When MgHgS2 (R3m, rhombohedral) (at 1 GPa) is calculated with GLLB-SC, the calculated minimum direct energy gap is 1.873 eV.
We ran LDA on Al4SeS3Cl4 (P3m1, trigonal) and found that its calculated E_gap is 3.51 eV.